Calculations on the Si self-interstitial (Si_{i}) in silicon (minimum-energy configuration at every charge state) with HSE (remark: a charge isn't stable at this strain) yield a defect level (0/-1) above Ev with -2% biaxial strain in the (001) plane, in the energetically preferred orientation of 0.934 eV, a defect level (0/-1) above Ev with +2% biaxial strain in the (001) plane, in the energetically preferred orientation of 0.915 eV and a defect level E(0/-1) − Ev in the most stable orientation, uniaxially stressed along [110] to +1% strain of 1.066 eV. Calculations on the vacancy–C complex (Va_{B}–C_{N}) in c-boron nitride (minimum-energy configuration at every charge state) with HSE (remark: it may have changed its form; not checked against measurements) yield a defect level (-1/-2) above Ev with -2% biaxial strain in the (001) plane, in the energetically preferred orientation of 2.766 eV. With HSE, we obtain for the P self-interstitial (P_{i}) in indium phosphide (minimum-energy configuration at every charge state) (remark: a charge isn't stable at this strain) a defect level (+1/0) above Ev with -2% biaxial strain in the (001) plane, in the energetically preferred orientation of 1.169 eV. With HSE, we obtain for P on Si's site next to a vacancy of C in 3C-SiC in F-43m (in its lowest form at each charge) (remark: it may have changed its form; not checked against measurements) a defect level (+1/0) above Ev with -2% biaxial strain in the (001) plane, in the energetically preferred orientation of 2.013 eV. Calculations on interstitial P in zinc-blende GaP in F-43m (in its lowest form at each charge) with HSE (remark: a charge isn't stable at this strain; not checked against measurements) yield a defect level (+1/0) above Ev with -2% biaxial strain in the (001) plane, in the energetically preferred orientation of 1.373 eV. Calculations on the vacancy–vacancy complex (Va_{S}–Va_{S}) in zincblende zinc sulfide in F-43m (minimum-energy configuration at every charge state) with HSE (remark: it may have changed its form; not checked against measurements) yield a defect level (+2/0) above Ev with -2% biaxial strain in the (001) plane, in the energetically preferred orientation of 1.635 eV and a defect level E(+2/0) − Ev in the most stable orientation, uniaxially stressed along [110] to -1% strain of 1.744 eV.